Calculated properties

[PBEsol] grain-boundary diffusion of Pd along the Σ11 (113)[11̄0] symmetric tilt boundary of fcc Ir (remark: the same calculation in r2SCAN missed its lab check): activation energy including any defect formation (along [1-10]) = 2.93 eV, activation energy including any defect formation (along [33-2]) = 4.10 eV, activation energy in the easiest direction minus the bulk's = -1.61 eV, activation energy in the easiest direction minus the bulk's, plus the segregation energy = -1.84 eV